Calculated properties

Formula  System  Functional  Remark  Result
gaseous Ga(NEt2)3  name: tris(diethylamido)gallium  binary-encounter-Bethe (BEB) theory on G0W0 levels//ωB97X-D3(BJ)  not checked against measurements  total electron-impact ionization cross section at 50 eV 44.4 Å²; total electron-impact ionization cross section at 70 eV 46.8 Å²; total electron-impact ionization cross section at 100 eV 45.5 Å²; total electron-impact ionization cross section at 200 eV 36.2 Å²; total electron-impact ionization cross section at 500 eV 21.4 Å²; total electron-impact ionization cross section at 1000 eV 13.1 Å²
diamond (C)  nickel at a substitutional site (Ni_C), charge 0, spin 1, about C3v symmetry, nucleus: C with 4 C at 1.51 to 1.55 Å, 2.61 Å from the atom with the most spin, mean of 3 alike  DD-PBE0 on HSE06 geometries  -  isotropic ¹³C hyperfine coupling a 3.70 MHz; axial ¹³C hyperfine coupling b (A∥ = a + 2b) 0.88 MHz; net spin on the atom (in its Voronoi cell) 0.010 electrons